Calculated properties

compound  functional  R(As-S_LG) in the reactant, LG = leaving group [Å]  Wiberg-Mayer bond order to the leaving group (total)  compliance-based force constant of the bond that breaks [N/m]  q_Bader(leaving ligand) in the reactant [e]  electronic bond dissociation energy without fragment relaxation [kJ mol⁻¹]
the gas-phase reaction AsCl2(SH) → AsCl2 + SH  PBE0-D3(BJ)  2.230  1.02  203  -0.27  254